Computed values

Within r2SCAN on HSE06 geometries, N replacing O adjacent to Ti replacing Hf in HfO2 (space group No. 29) (charge 0, spin 1/2, on the O site with 3 Hf at a mean 2.10 Å, about C1 symmetry, nucleus: Hf with 6 O at 2.02 to 2.26 Å and 1 N at 2.26 Å, 2.26 Å from the atom with the most spin) (remark: this charge is never the stable one; the electron may be partly the host's own) is found to have an integrated spin magnetization in the atom's Voronoi volume of -0.007 electrons. Within r2SCAN on HSE06 geometries, vanadium replacing Ga in AsGa (charge 0, spin 1, about Td symmetry, nucleus: V with 4 As at 2.47 Å, part of the defect and with the most spin) is found to have an integrated spin magnetization in the atom's Voronoi volume of 2.144 electrons. Within PBEsol on HSE06 geometries, a S substitutional adjacent to a Sb substitutional in Si (charge 0, spin 1/2, about C3v symmetry, nucleus: Si with 4 Si at 2.36 Å, 4.46 Å from the atom with the most spin, mean of 3 alike) (remark: the cell is far too small for this state) is found to have an integrated spin magnetization in the atom's Voronoi volume of 0.003 electrons. Within hybrid DFT (HSE06), B replacing C adjacent to Be replacing Si in 4H-CSi (4H polytype, charge 0, spin 1/2, on the hexagonal site of Si and the quasi-cubic site of C, about Cs symmetry, nucleus: Si with 3 C at 1.87 to 1.90 Å and 1 B at 1.96 Å, 1.96 Å from the atom with the most spin, mean of 2 alike) (remark: this charge is never the stable one; probably depends on the cell's size) is found to have an integrated spin magnetization in the atom's Voronoi volume of 0.029 electrons, a Np↑ − Np↓ in the atom's PAW sphere of 0.018 electrons and a d-orbital spin population in the atom's PAW sphere of 0.007 electrons. C on O's site next to C on O's site in HfZrO4 (space group Pc) (polar orthorhombic phase, Hf and Zr in alternate (001) planes, charge +1, spin 1/2, on the O site with 2 Hf and 2 Zr at a mean 2.19 Å and the O site with 2 Hf and 2 Zr at a mean 2.19 Å, about C1 symmetry, nucleus: Hf with 7 O at 2.05 to 2.26 Å, 4.72 Å from the atom with the most spin) was studied in hybrid DFT (HSE06) (remark: this charge is never the stable one), where its integrated spin magnetization in the atom's Voronoi volume equals 0.004 electrons and its d-orbital spin population in the atom's PAW sphere equals 0.004 electrons. Within r2SCAN on HSE06 geometries, a Fe substitutional in Ge (at the measured lattice, charge -2, spin 2, about D2d symmetry, nucleus: Ge with 4 Ge at 2.43 to 2.45 Å, 6.17 Å from the atom with the most spin, mean of 4 alike) is found to have an integrated spin magnetization in the atom's Voronoi volume of 0.009 electrons. Within r2SCAN on HSE06 geometries, a Be substitutional adjacent to an O substitutional in C (space group No. 227) (charge +1, spin 1/2, about Cs symmetry, nucleus: C with 3 C at 1.50 to 1.53 Å and 1 Be at 1.63 Å, 2.71 Å from the atom with the most spin, mean of 2 alike) is found to have an integrated spin magnetization in the atom's Voronoi volume of 0.058 electrons. Ir on Zr's site in monoclinic ZrO2 (space group P21/c) (charge -2, spin 1/2, about C1 symmetry, nucleus: Ir with 4 O at 1.93 to 2.07 Å and 1 Zr at 2.83 Å, part of the defect and with the most spin) was studied in DD-PBE0 on HSE06 geometries (remark: this charge is never the stable one), where its integrated spin magnetization in the atom's Voronoi volume equals 0.820 electrons.